DFT results

HSE06 run on melilite-type Ba2CoSi2O7, Cu-on-Co substitution (Cu_Co), 1 out of 4 (remark: doubtful: the cell isn't fully relaxed) finished: calculated largest E_g near the Fermi energy = 2.766 eV, calculated energy of the lowest unoccupied state relative to the highest occupied state = 2.766 eV, M_tot per cell = 10 μ_B, maximum spin magnetic moment on a single atom = 2.638 μ_B
mBEEF run on tetragonal ordered RbMg0.5Zn0.5F3 [No. 123] finished: calculated largest E_g near the Fermi energy = 6.303 eV, calculated energy of the lowest unoccupied state relative to the highest occupied state = 6.303 eV
HSE06 run on tetragonal KSb4F13 [No. 82] finished: calculated largest E_g near the Fermi energy = 6.139 eV, calculated energy of the lowest unoccupied state relative to the highest occupied state = 6.139 eV
HSE06 run on juangodoyite Na2CuC2O6, Mn-on-Na substitution (Mn_Na), 1 out of 8 finished: calculated largest E_g near the Fermi energy = 2.147 eV, calculated energy of the lowest unoccupied state relative to the highest occupied state = 0.087 eV, M_tot per cell = 8 μ_B, maximum spin magnetic moment on a single atom = 4.443 μ_B
HSE06 run on monoclinic ordered AgTe0.5S0.5 [No. 7], neutral S vacancy (V_S), supercell of 32 atoms finished: calculated largest E_g near the Fermi energy = 1.122 eV, calculated energy of the lowest unoccupied state relative to the highest occupied state = 1.122 eV
RS-DDH run on ZnInGaSe3Te [P1] finished: calculated largest E_g near the Fermi energy = 1.969 eV, calculated energy of the lowest unoccupied state relative to the highest occupied state = 1.969 eV
HSE06 run on ferroelectric lithium tantalate [No. 161] finished: calculated largest E_g near the Fermi energy = 5.292 eV, calculated energy of the lowest unoccupied state relative to the highest occupied state = 5.292 eV [expt.: band gap 4.7 eV]
r2SCAN+rVV10 run on monoclinic Ba2SrPbSe4 [No. 10] finished: calculated largest E_g near the Fermi energy = 2.418 eV, calculated energy of the lowest unoccupied state relative to the highest occupied state = 2.418 eV
HSE06 run on YMoN3 [C2/c], V substituting for Mo, 1 in 8 finished: calculated largest E_g near the Fermi energy = 1.689 eV, calculated energy of the lowest unoccupied state relative to the highest occupied state = 1.171 eV, M_tot per cell = 1 μ_B, maximum spin magnetic moment on a single atom = 0.554 μ_B
HSE06 run on Sc2Mn2O7 [Fd-3m], Y substituting for Sc, 1 in 8 finished: calculated largest E_g near the Fermi energy = 2.911 eV, calculated energy of the lowest unoccupied state relative to the highest occupied state = 2.911 eV, M_tot per cell = 24 μ_B, maximum spin magnetic moment on a single atom = 2.791 μ_B
GW (G₀W₀@r2SCAN) run on monoclinic SO3 (sulphur trioxide) [No. 14], H-on-O substitution (H_O) (site 1 of 3), 1 out of 24 (remark: doubtful) finished: calculated largest E_g near the Fermi energy = 4.508 eV
LC-ωPBE run on Rb2LiTiCl6 [P-3m1], neutral Ti interstitial, 30-atom cell (remark: doubtful) finished: calculated largest E_g near the Fermi energy = 5.264 eV